DFT results

[HSE06 on r²SCAN+rVV10 geometries] freestanding HfO2 membrane with (110) faces and 6 cation layers, derived from the tetragonal P42/nmc polymorph, indices referred to a 3.6 × 3.6 × 5.2 Å cell, 2 O adsorbed as peroxide per 26 Å² surface cell on each side (remark: not checked against measurements): surface energy per unit area (mean of both faces, relative to the crystal and free O2 at 0 K) = 2.01 J m⁻², relative energy (references: bulk monoclinic P21/c and free O2, 0 K) = 699.2 meV per cation, total energy of the corresponding bulk phase relative to the bulk m-phase (P21/c) = 154.7 meV per cation, size of the vacuum-level shift from one face to the other = 0.01 eV
[one-shot HSE06 on r²SCAN+rVV10 orbitals and geometries] free-standing (001) slab of polar orthorhombic (Pca21) Hf0.5Zr0.5O2 with 6 cation layers, polar axis c, Hf and Zr in alternate planes, with 1 × (O replaced by N on the positive face and H⁺ added on the negative face) per 26 Å² cell (remark: not checked against measurements): surface energy per unit area (mean of both faces, relative to the crystal and free NH3 and H2O at 0 K) = 2.25 J m⁻², relative energy (references: monoclinic P21/c bulk, free NH3 and free H2O, 0 K) = 685.9 meV per cation, total energy of the corresponding bulk phase relative to the bulk m-phase (P21/c) = 66.7 meV per cation
[r²SCAN on r²SCAN+rVV10 geometries] free-standing (210) slab of antipolar orthorhombic (Pbca) ZrO2 with 5 cation layers, orientation given in the axes of a 10.1 × 5.3 × 5.1 Å cell, both faces clean (remark: not checked against measurements): surface energy per unit area (mean of both faces) = 1.73 J m⁻², ΔE_tot w.r.t. the bulk P21/c phase = 840.1 meV per cation, total energy of the corresponding bulk phase relative to the bulk m-phase (P21/c) = 39.8 meV per cation, size of the vacuum-level shift from one face to the other = 0.11 eV